DFT results

Calculations on monoclinic Li₄CoFe₃(PO₄)₄ (space group Pm, #6) with r²SCAN+U yield a magnetic moment of 0.04 μB/atom.

Calculations on monoclinic Cu₃Se₂F₂ (space group P2₁/c, #14) with DFT (r2SCAN) yield a magnetic moment of 0.00 μB/atom.

With DFT (r2SCAN), we obtain for CaMn2B6 (space group Immm) a magnetic moment of 0.00 μB/atom.

Calculations on rhombohedral Ni₂MnGeO₆ (space group R3, #146) with r²SCAN+U yield a magnetic moment of 0.10 μB/atom.

With DFT (r2SCAN), we obtain for tetragonal ScHfAg₄ (space group P4/mmm, #123) a magnetic moment of 0.00 μB/atom.

Calculations on MgTi2VO6 (space group R3) with r²SCAN+U yield a magnetic moment of 0.00 μB/atom.

Calculations on monoclinic Tl₃U₂TiSe₆ (space group C2/m, #12) with r²SCAN+rVV10 yield a magnetic moment of 0.58 μB/atom.

Calculations on monoclinic Tl₃Ac₂NpSe₆ (space group C2/m, #12) with r²SCAN+rVV10 yield a magnetic moment of 0.00 μB/atom.

With DFT (r2SCAN), we obtain for tetragonal Ti₂CuIn (space group I4/mmm, #139) a magnetic moment of 0.00 μB/atom.

With DFT (r2SCAN), we obtain for tetragonal LaYScZn (space group P4mm, #99) a magnetic moment of 0.00 μB/atom.

With r²SCAN+U+rVV10, we obtain for monoclinic CaFe₂I₈ (space group C2/m, #12) a magnetic moment of 0.00 μB/atom.

Calculations on hexagonal HfTi₂ (space group P6/mmm, #191) with DFT (r2SCAN) yield a magnetic moment of 0.00 μB/atom.

Calculations on Rb3LaCe2Se6 (space group C2/m) with r²SCAN+rVV10 yield a magnetic moment of 0.00 μB/atom.

Calculations on Li2CuScO4 (space group I-4m2) with DFT (r2SCAN) yield a magnetic moment of 0.00 μB/atom.

With DFT (r2SCAN), we obtain for cubic ScCrZn₄ (space group F4̄3m, #216) a magnetic moment of 0.50 μB/atom.

Calculations on tetragonal UP₂S₆ (space group P4₂/m, #84) with r²SCAN+rVV10 yield a magnetic moment of 0.22 μB/atom.

Calculations on monoclinic Nb₂Mn₄Ga₃C₃ (space group C2/c, #15) with DFT (r2SCAN) yield a magnetic moment of 0.91 μB/atom.

Calculations on cubic Cs₂TlRuF₆ (space group Fm3̄m, #225) with DFT (r2SCAN) yield a magnetic moment of 0.10 μB/atom.

With r²SCAN+rVV10, we obtain for monoclinic CrTiSe₄ (space group P2/m, #10) a magnetic moment of 0.40 μB/atom.

Calculations on tetragonal LiFeI₄ (space group P4̄2c, #112) with r²SCAN+U+rVV10 yield a magnetic moment of 0.00 μB/atom.

Calculations on rhombohedral RbTl₂UCl₆ (space group R3, #146) with r²SCAN+U yield a magnetic moment of 0.30 μB/atom.

Calculations on MnCu5Sn2 (space group P4/mmm) with DFT (r2SCAN) yield a magnetic moment of 0.48 μB/atom.

With DFT (r2SCAN), we obtain for tetragonal CaY (space group P4/nmm, #129) a magnetic moment of 0.22 μB/atom.

Calculations on triclinic CsCd₂MnBr₈ (space group P1̄, #2) with r²SCAN+U+rVV10 yield a magnetic moment of 0.00 μB/atom.

With r²SCAN+rVV10, we obtain for triclinic C₁₂H₂₂CoO₆ (space group P1̄, #2) a magnetic moment of 0.07 μB/atom.

With DFT (r2SCAN), we obtain for ZrFe6Ge4 (space group R-3m) a magnetic moment of 0.00 μB/atom.

Calculations on TiSb (space group Cmcm) with DFT (r2SCAN) yield a magnetic moment of 0.00 μB/atom.

Calculations on CsMnCr2O8 (space group P-1) with r²SCAN+U yield a magnetic moment of 0.00 μB/atom.

Calculations on rhombohedral GdBrF₂ (space group R3̄m, #166) with r²SCAN+rVV10 yield a magnetic moment of 1.75 μB/atom.

With r²SCAN+U, we obtain for SrMnIrO6 (space group P312) a magnetic moment of 0.00 μB/atom.

Calculations on Ba5Zn2Sn (space group I4/mcm) with DFT (r2SCAN) yield a magnetic moment of 0.09 μB/atom.

With DFT (r2SCAN), we obtain for orthorhombic HfZrCo (space group Fmmm, #69) a magnetic moment of 0.00 μB/atom.